Computed values

crystal & symmetry & case & functional & remark & result \\
\hline
orthorhombic Al$_{6}$CoGa$_{2}$ (010) surface & Immm & 11.9 Å thick film & DFT-HSE06 & - & E$_{vac}$ − E$_{F}$ 4.17 eV \\
Na2AgCl3 & Immm & - & DFT-PBEsol & - & bulk modulus B$_{0}$ 34 GPa \\
CdGaAsS & R3m & (11-20) surface, 8.1 Å film & DFT-HSE06 & - & average nearest-neighbor distance ⟨d$_{NN}$⟩ 2.391 Å; film thickness (nucleus to nucleus) 6.583 Å; shortest interatomic contact 2.261 Å \\
rhombohedral Cd$_{3}$Mg$_{2}$Se$_{3}$Te$_{2}$ (11$\bar{2}$0) surface & R3m & 8.8 Å thick film & HISS & - & valence band maximum below the vacuum level 6.39 eV \\
Al$_{4}$AuPd & - & slab cut parallel to the (101) plane, parent-cubic {111} orientation, thickness of about 14 Å, with replacement of the outermost aluminum by tin & DFT-r2SCAN & - & density of states within about 0.2 eV of the Fermi energy 0.430 states/eV per atom \\
tetragonal Ca$_{3}$O$_{12}$SrZr$_{4}$ & P$\bar{4}$2m & - & TPSS & doubtful: it includes the strain energy of another functional's geometry & enthalpy of mixing ΔH$_{mix}$ from the I4/mcm end members SrZrO$_{3}$ and CaZrO$_{3}$ 1.913 meV/atom \\
monoclinic Mo$_{2}$V$_{9}$ & C2/m & - & DFT-r2SCAN & - & cell volume per atom 13.7 Å^3/atom \\
Sr3Sn2O7 & Cmcm & Ag substituting for Sr (8-fold site), 1 in 6 & MS0 & - & total magnetization of the cell 1 Bohr magnetons; largest local spin magnetic moment μ$_{spin}$ 0.328 Bohr magnetons \\
hexagonal Ag$_{2}$BaGa$_{3}$ & P6/mmm & - & DFT-r2SCAN & - & cell volume per atom 21.5 Å^3/atom \\
monoclinic BaCoO$_{8}$S$_{2}$ & C2/m & - & DFT-r2SCAN & - & magnetization M 0.25 μ_B/atom \\
rhombohedral Mo$_{12}$PS$_{15}$Sr$_{2}$ & R3 & - & DFT-PBEsol & - & density of states within about 0.4 eV of the Fermi energy 0.556 states/eV per atom \\
tetragonal La$_{4}$Sn$_{3}$Y & I4/mcm & - & DFT-PBEsol & - & formation energy per atom -0.77 eV atom⁻¹ \\